Calculated properties

At the PET-OMat-S (machine-learned potential) level, MoPt3Co2 [P-6m2] shows a volume per atom of 14 Å3/atom.
According to HSE06+D3(BJ), HfTe [P4/nmm] (+2.4% biaxial strain in the (001) plane) (remark: doubtful: it relaxed to a cell whose proportions differ from the given one's by over 8%) has a volume per atom of 23 Å3/atom.
According to hybrid DFT (HSE06), BaSr$_{2}$Hg$_{4}$ [Immm] (-4.5% biaxial strain in the (001) plane) has a volume per atom of 32 Å3/atom.
According to DFT (r2SCAN), ordered KTaSe$_{1.5}$S$_{0.5}$ [P3m1] has a volume per atom of 22 Å3/atom.